When HfRuBr6 [P-31m, #162] is calculated with PET-MAD-S 1.6+D3(BJ) (machine-learned potential), the stiffness matrix element C44 is 7.20 GPa, the frequency of the highest optical mode at Γ in the computed cell is 230.5 cm^-1 and the isotropic Poisson ratio (VRH) is 0.223.
When Cd3MnSe4 [R3m, #160] is calculated with GGA-PBEsol (remark: not the ground state), the stiffness matrix element C44 is 12.76 GPa, the maximum local spin moment is 4.315 μB, the isotropic Poisson ratio (VRH) is 0.374, the speed of sound (longitudinal, polycrystalline) is 3.648 km/s, the S-wave velocity of the polycrystalline material is 1.635 km/s and the Debye temperature from elastic constants is 182.8 K.